Computed values

Q: What does PBEsol give for Co3Au3Sn2 in Pmm2?
A: The net magnetic moment is 0.51 μB per atom.

Task: estimate the PBEsol result for tetragonal Sn2ZrTiO6 in P4/mmm, #123.
Answer: mean electron effective mass 0.24 electron masses

Q: What does PBEsol give for monoclinic YSc2GaN4 in C2/m, #12 (-1.2% [001] uniaxial strain)?
A: The longest distance from N to its first shell of neighbours is 2.585 Å and the mean transverse strain is 0.456 %.

Task: estimate the r2SCAN result for In2GeSiO7 in Cm.
Answer: mean electron effective mass 0.32 electron masses

Q: What does LDA give for Fe2CoPd3Ni2 in Pmmm (+3% biaxial strain in the (100) plane)?
A: The spin polarisation near the Fermi level is -55.07 %, the largest spin moment on one atom is 2.888 μB, the energy relative to the unstrained cell is 15.92 meV/atom and the mean in-plane stress, positive in tension is 6.509 GPa.

Task: estimate the PBEsol result for Ba5Bi3 in P63/mcm (+2% uniaxial strain along [1-100], other dimensions held) (remark: doubtful).
Answer: density of states within about 0.4 eV of the Fermi level 0.455 states/eV per atom

Q: What does PET-MAD-S 1.6 (machine-learned potential) give for tetragonal BaZrO2Se in P4/mmm, #123 (remark: without LO-TO splitting)?
A: The highest zone-center phonon frequency is 341 cm⁻¹.

Q: What does r2SCAN give for orthorhombic ordered Hf0.75Ti0.25O2 in Amm2, #38?
A: The volume is 10.7 Å³ per atom.